Computed values

Formula	System	Functional	Remark	Mean initial-state O 1s binding-energy shift (relative to the same atoms without the defect) [eV]
amorphous InGaZnO4 (cooled at 3 K/ps)	11 O atoms (those within 4 Å of the defect) at interstitial H (charge -1; as H on metal; nearest metals In at 1.8 Å, Ga at 1.9 Å, Ga at 2.5 Å, Ga at 2.8 Å and In at 3.8 Å)	r2SCAN	not checked against measurements; a learned potential made the glass; usually not the lowest form at this charge; includes a lasting rearrangement of the glass; without the cell's charged background, about 0.2 eV higher per unit of positive charge	-0.17